compound & system & theory & remark & spin-state splitting ΔE$_{DQ}$ = E(doublet) − E(quartet) [kJ/mol] \\
\hline
gaseous Co(Me-amd)(NH2NH) & Me-amd: N,N'-dimethylacetamidinate & PBE0-D3(BJ)//ωB97X-D3(BJ) & a ground state's spin is unsure & 2.8 \\
gaseous Ru(OH)F4 & - & PBE0-D3(BJ)//ωB97X-D3(BJ) & - & 27.8 \\